Computed values

Compound	System	lab value	Theory	Elastic constant C44 [GPa]	Poisson's ratio (Hill average)	Vickers hardness (empirical estimate) [GPa]	Longitudinal speed of sound in a polycrystal [km/s]	Transverse speed of sound in a polycrystal [km/s]	Elastic Debye temperature [K]
4H-Ge	initial space group P63/mmc	Ge (Fd-3m): Poisson's ratio = 0.26 (296 K), longitudinal speed of sound = 5.41 km/s, transverse speed of sound = 3.18 km/s (298 K, quasi-isotropic), Debye temperature = 360 K (approximate value); Ge (diamond, Fd-3m): Knoop hardness = 800 kgf/mm², or 7.85 GPa (298 K)	PBE	36.37	0.216	6.378	4.814	2.898	330.9